Within PBEsol, the Rh-Pd compound Rh5Pd in #123 is found to have a product of resistivity and electron mean free path along the c direction of 4.730 10⁻¹⁶ Ω m².